Si(110) surface with all other surface sites capped by H, reaction SiH3* + H* → SiH2* + H2(g) (elimination from an adsorbed fragment; the group's H leaves with the other site's H) at two bonded surface atoms (Si-SiH3 and Si-H), 1.25 nm² cell
functional: HSE06-D3(BJ)//r2SCAN+rVV10 with a ωB97M-V cluster correction
remark: not checked against measurements; the path's product lies well above the lowest
E_a,rev (from adsorbed products): 0.30 eV